Formula	Symmetry	Case	Method	Remark	Result
rhombohedral Zr5Cd4SnB8	R3m, rhombohedral	-	GGA-PBEsol	-	G 87 GPa; elastic modulus 216 GPa
monoclinic Mg2InIrTeO8	C2, monoclinic	-	r²SCAN	-	G 58 GPa; elastic modulus 150 GPa
trigonal Mn11Ta4O21	P-3c1, trigonal	-	r2SCAN+U	-	V/N 12 Å^3/atom
monoclinic KLa3SnTe3	P21/m, monoclinic	-	r2SCAN+rVV10	-	calculated density 5.41 g cm⁻³; cohesive energy (E_coh) 4.65 eV per atom
monoclinic Ra6AgS5 (10-2) surface	P21/m, monoclinic	-	r2SCAN+rVV10	-	γ_surf 0.4 J/m2
monoclinic In2Ge2O7	P21/c, monoclinic	-	an optimally tuned hybrid (PBE-based, with a spin-orbit correction)	-	offset of the lowest direct gap above the band gap, calculated with the optimally tuned hybrid 0.04 eV
orthorhombic GdSnTaO6	Pna21, orthorhombic	-	r²SCAN	the magnetic order is undecided	maximum local magnetic moment 6.88 μ_B; saturation magnetisation μ_0M_s 0.00 T; energy gain of the FM state over the most stable alternative spin configuration -0.5 meV per magnetic atom
triclinic Zn23GeMo8N32	P1, triclinic	no spin	r2SCANh	-	V/N 12 Å^3/atom